| formula | space group | case | method | nearest F–Cu separation [Å] | distance of the fluorine atom from its nominal lattice position [Å] |
|---|---|---|---|---|---|
| copper | Fm-3m | W-F pair (W on Cu's site and F on Cu's site), 2.07 Å pair in a 108-site cell, parent sites 2.53 Å apart, 4 host atoms common to both first shells | r2SCAN meta-GGA | 2.46 | 0.35 |